## reactant complex of the gas-phase reaction Ru(acac)2(CO) + cyclo[NHSiH2NHSiH2] → RuH(cyclo[NSiH2NHSiH2])(acac)2(CO), singlet; second reactant: a molecular model of a silazane ring of two Si; surface modeled: silicon nitride; acac: acetylacetonate
ωB97X-D3(BJ) results
H-N distance (bond that the reaction breaks): 1.01 Å
H-N Mayer bond order (bond that the reaction breaks): 0.90
Ru-H distance (bond that the reaction forms): 2.54 Å
Ru-H Mayer bond order (bond that the reaction forms): 0.05
Ru-N distance (bond that the reaction forms): 2.14 Å
Ru-N Mayer bond order (bond that the reaction forms): 0.45